a Ge vacancy near the interface of HfO2/SiO2 on Si0.75Ge0.25(001) strained in-plane to Si (1.7 Å into Si0.75Ge0.25 from interface 4, lower (001) face of Si0.75Ge0.25 against SiO2, site bonded to 4 Si) was studied in HSE (remark: one site in one model; one charge is only metastable; the defect moves or rebonds away from this site; includes a wider rearrangement of the stack; this method missed its lab check), where its thermodynamic charge transition level ε(0/-2) referenced to the Si0.75Ge0.25 valence band maximum equals 1.24 eV, its depth of the (0/-2) level below the Si0.75Ge0.25 conduction band minimum equals -0.33 eV, its 0/-2 CTL referenced to the VBM of amorphous HfO2 equals 4.74 eV, its depth of the (0/-2) defect level below the conduction band edge of amorphous HfO2 equals 0.82 eV, its 0/-2 CTL referenced to the VBM of amorphous SiO2 equals 5.31 eV and its depth of the (0/-2) defect level below the conduction band edge of amorphous SiO2 equals 2.17 eV.

Within HISS, P on Si's site near the interface of SiO2 on Si0.75Ge0.25(001) strained to Si (1.1 Å into the amorphous SiO2 from interface 1, at a site bonded to 4 O) (remark: one site in one model; one charge is only metastable; the same calculation in HSE06 missed its lab check) is found to have a thermodynamic charge transition level ε(+1/0) referenced to the Si0.75Ge0.25 valence band maximum of 2.09 eV and a thermodynamic charge transition level ε(+1/-1) referenced to the Si0.75Ge0.25 valence band maximum of 1.23 eV.

N on Si's site near the interface of pseudomorphic Si0.75Ge0.25 on Si(001) (7.2 Å into the Si from interface 1, at a site bonded to 4 Si) was studied in HISS (remark: one site in one model; the same calculation in HSE06 missed its lab check), where its thermodynamic charge transition level ε(+1/0) referenced to the Si0.75Ge0.25 valence band maximum equals 0.22 eV and its thermodynamic charge transition level ε(0/-1) referenced to the Si0.75Ge0.25 valence band maximum equals 0.92 eV.